bare (111)-oriented rhodium surface, Cl atom (in ClGa; bonded to Ga) of reacted GaCl3 (split into ClGa (on Rh) and 2 × Cl (on Rh)), surface concentration Γ = 1.01 nm⁻² by r2SCAN ΔSCF on r2SCAN+rVV10 geometries (remark: its lab check passed, but had no case like this; other products may be lower; a charge-transfer final state, so the main line may lie higher) -> binding energy of the Cl 2p3/2 photoemission line (zero at the Fermi level, calibrated using one measured line) 198.29 eV
CH3 adsorbed on Ru/Si-terminated CsCl-type RuSi(110) precovered with 2.1 tmm per nm², 0.97 nm² cell, tmm: trimethylenemethane by r2SCAN+rVV10//rev-vdW-DF2 (remark: the same calculation in rev-vdW-DF2 missed its lab check on clean surfaces) -> chemisorption or physisorption energy (negative if bound) -1.74 eV, coverage-induced change in adsorption energy from the clean surface (positive if weaker) -0.06 eV